* HfBaSe3 [P63/mmc, No. 194]: hybrid DFT (HSE06) computed Eg 0.2 eV